Simulation summary

Compound; Case; Functional; Remark; O-Ti bond length (min) [Å]; max. O-Ti bond distance [Å]; d(O–Ti_ads) [Å]
hydroxylated anatase TiO2(001), with 4.7 terminal OH per nm²; "surface O atom (bonded to 2 Ti, and to Ti of the adsorbate; 1.1 Å below the adsorbate-free surface's top heavy atom) beside the adsorbed product of the step O-TiCl3* + H2O → O-TiCl2(OH)* + HCl (earlier: TiCl4 binds at O-H and loses Cl as HCl), coverage 0.78 per nm²"; r2SCAN+rVV10; "the real surface's full reconstruction is left out; the product may have lower forms"; 1.88; 2.11; 1.92